First-principles data

r²SCAN+rVV10 run on Ta0.7Hf0.17Ti0.13Ox glass (remark: a learned potential made the glass; this method failed its lab check; its conductivities tend to be low) finished: thermal conductivity at 600 K from Allen-Feldman theory = 0.831 W/m-K
HSE run on aluminum-oxygen glass (40 at.% Al and 60 at.% O), arsenic dopant on an oxygen site (As_O) (remark: this method failed its lab check; a learned potential made the glass) finished: std. dev. of the +1/0 charge transition level (above VBM, over sites) = 0.56 eV, std. dev. of the 0/-1 charge transition level (above VBM, over sites) = 0.44 eV, std. dev. of the +1/-1 charge transition level (above VBM, over sites) = 0.24 eV
r²SCAN+rVV10 run on Ge–As–Se glass (7 at.% Ge, 15 at.% As and 78 at.% Se) (remark: a learned potential made the glass) finished: dielectric constant (electronic part) = 7.36, ε_s = 9.39
r²SCAN+rVV10 run on Hf0.6Al0.16Zr0.16La0.08Ox glass (remark: a learned potential made the glass) finished: harmonic phonon specific heat at 100 K = 0.131 J g⁻¹ K⁻¹, harmonic phonon specific heat at 150 K = 0.198 J g⁻¹ K⁻¹, harmonic phonon specific heat at 200 K = 0.251 J g⁻¹ K⁻¹, harmonic phonon specific heat at 250 K = 0.292 J g⁻¹ K⁻¹, harmonic phonon specific heat at 300 K = 0.322 J g⁻¹ K⁻¹, harmonic phonon specific heat at 400 K = 0.360 J g⁻¹ K⁻¹